Calculated properties

Task: estimate the r2SCAN result for zirconium nitride [Fm-3m, #225] ((110)[1-10] shear at a constant hydrostatic pressure of 4 GPa, other stress components relaxed, stress and strain relative to the hydrostatic state) (remark: past the first instability in r2SCAN).
Answer: strain enthalpy (at 14% shear strain) 155.0 meV/atom, strain enthalpy (at 17.5% shear strain) 228.0 meV/atom, strain enthalpy (at 21% shear strain) 302.2 meV/atom and strain enthalpy (at 24.5% shear strain) 374.7 meV/atom

Task: estimate the r2SCAN result for zinc oxide [P6_3mc, #186] (wurtzite phase, sheared on the (0001) plane in the [1-100] direction under 4 GPa constant confining pressure, remaining stresses relaxed, stress and strain measured from the hydrostatically compressed state).
Answer: strain enthalpy (at 21% shear strain) 51.6 meV/atom, strain enthalpy (at 24.5% shear strain) 68.2 meV/atom, strain enthalpy (at 28% shear strain) 86.1 meV/atom, strain enthalpy (at 31.5% shear strain) 104.4 meV/atom and strain enthalpy (at 35% shear strain) 122.4 meV/atom

Task: estimate the r2SCAN result for gallium antimonide [F-43m, #216] ((111)[11-2] shear test under a steady hydrostatic tensile preload of 2 GPa, otherwise free to deform, stress and strain zeroed after preloading).
Answer: strain enthalpy (at 42% shear strain) 265.2 meV/atom and strain enthalpy (at 45.5% shear strain) 294.1 meV/atom

Q: What does r2SCAN give for boron arsenide [F-43m, #216] (pulled along [111] under a steady isostatic pressure of 8 GPa, otherwise free to deform, stress and strain zeroed after pressurization)?
A: The strain enthalpy (at 1% tensile strain) is 1.6 meV/atom, the strain enthalpy (at 2.5% tensile strain) is 9.5 meV/atom, the strain enthalpy (at 5% tensile strain) is 36.5 meV/atom, the strain enthalpy (at 7.5% tensile strain) is 78.7 meV/atom, the strain enthalpy (at 10% tensile strain) is 133.4 meV/atom and the strain enthalpy (at 12.5% tensile strain) is 197.8 meV/atom.